DFT results

At the PBEsol on r2SCAN+rVV10 geometries level, perovskite-type SrZrO₃ in which 1 Sr are replaced by Bi and 1 Sr by K, per 8 formula units (most stable configuration found, fully relaxed, P1 symmetry, pseudocubic a ≤ b ≤ c) (remark: not checked against measurements; functionals give different space groups) shows a mean Born effective charge of K along a of 1.26 e, a mean Born effective charge of K along b of 1.19 e, a mean Born effective charge of K along c of 1.14 e, a mean Born effective charge of Zr along a of 5.93 e, a mean Born effective charge of Zr along b of 5.86 e and a mean Born effective charge of Zr along c of 5.92 e.